HfV2O6 (C2/m) / r²SCAN+U, with HSE06's ε∞ / highest vibration at Γ, with the longitudinal shift: 1060 cm⁻¹
GaGd3O6 (Cmc2_1, #36) / r²SCAN, with HSE06's ε∞ / highest vibration at Γ, with the longitudinal shift: 679 cm⁻¹ / largest principal refractive index: 1.97
Fe5P4O16 (P-1, #2) / r²SCAN+U, with PBEsol+U's ε∞ / highest vibration at Γ, with the longitudinal shift: 1224 cm⁻¹
V4Sr4O11 (C2, #5) / r²SCAN, with HSE06's ε∞ / highest vibration at Γ, with the longitudinal shift: 920 cm⁻¹ / static birefringence: 0.677